Calculated properties

crystal & symmetry & method & total magnetic moment per atom [μB/atom] \\
\hline
Ca$_2$FeCrO$_5$ & Ima2 & r2SCAN+U & 0.00 \\